First-principles data

At the PET-OMAD-S (machine-learned potential) level, RhPdAs (space group P-62m) (-1% uniaxial strain along [0001]) shows a volume per atom of 15 A^3/atom.
At the MGGAC level, Na2SnS2Te (space group Imm2) (remark: doubtful) shows a conduction-band effective mass of 0.36 m_0.
At the r2SCAN+SOC level, BiVCl6 (space group R-3) (+2% uniaxial strain along [0001]) shows a net magnetic moment μ of 0.2 μB/atom.
At the DFT-PBEsol level, BaPd2Ga (space group R-3m) (-1.5% biaxial strain in the (0001) plane, other dimensions held) shows a theoretical E_g of 0.0 eV.
According to DFT-HSE06, Ti3TaSe8 (space group P-3m1) has a theoretical E_g of 0.0 eV.
At the HSEsol level, BaAl2Ga2O7 (space group P63/m) (at 4.5 GPa) shows a theoretical direct gap E_g,dir of 6.088 eV, an isotropic shear modulus μ (Hill approximation) of 85.56 GPa, an aggregate Young's modulus Y (VRH) of 222.6 GPa, an elastic constant C11 of 298.0 GPa, an elastic constant C12 of 149.6 GPa and an elastic constant C13 of 106.7 GPa.
According to DFT-r2SCAN, Fe2WCSn (space group P4/mmm) has an elastic constant C13 of 87.02 GPa, an elastic constant C33 of 478.8 GPa, an elastic constant C44 of 74.54 GPa, a v_L (polycrystal) of 5.514 km/s, a v_t (polycrystal) of 3.051 km/s and a θ_D from the mean sound velocity of 429.4 K.
At the DFT-r2SCAN level, Mg2Zr2Mn (space group I4/mmm) (-3% uniaxial strain along [110]) shows a lattice constant a of 3.120 angstrom, a ρ_calc of 4.682 g/cm³, a mean nearest-neighbour (NN) spacing of 2.839 angstrom, a minimum distance from Zr to its nearest neighbors of 2.652 angstrom and a largest Zr–ligand distance in the first coordination shell of 2.758 angstrom.
According to DFT-PBEsol, delafossite GaCuO2 has a ΔH_f of -1.4 eV per atom.
At the HSE06+D3(BJ) level, C16H6N4O4 (space group P21) (at 3 GPa) (remark: doubtful: the cell isn't fully relaxed) shows a theoretical direct gap E_g,dir of 2.083 eV.
According to GFN1-xTB (tight binding), InAlP2 (space group P-4m2) (+3% uniaxial strain along [001]) has a volume per atom of 24 A^3/atom.
According to LMBJ, AgHgSI (space group Pmma) (+2.4% biaxial strain in the (001) plane, other dimensions held) (remark: doubtful) has a directionally averaged hole effective mass (harmonic mean) of 1.674 m_0.